Computed values

At the r2SCAN+rVV10 level, EtSH adsorbed on hydroxylated hexagonal La2O3(0001), with 10.0 OH per nm² (intact molecule, surface coverage 0.83 nm^-2) (remark: one of several forms of this termination; the surface is metastable, as it has a lower form; at best metastable, as a reacted form is lower in r2SCAN+rVV10) shows a shortest S(adsorbate)-La(surface) bond length of 3.58 Å, a minimum H-bond length, adsorbate S-H···O (H···acceptor distance) of 1.96 Å, a largest adsorption-induced change in S-H bond length of 0.024 Å and a largest adsorption-induced change in S-C bond length of 0.010 Å.